Formula & Functional & Remark & ΔH‡ (298 K, singlet path, vs. separated reactants) [kJ mol⁻¹] \\
\hline
gas-phase reaction Al(CH3)2Cl + HBr → Al(CH3)BrCl + CH4 & ωB97M-V//ωB97X-D3(BJ) & this method missed its lab check on activation energies & 9.3 \\
the gas-phase insertion SiHCl3 + SiHCl → SiHCl2SiHCl2 & r2SCAN-D4//ωB97X-D3(BJ) & the same calculation in ωB97M-V missed its lab check on activation energies & -14.3 \\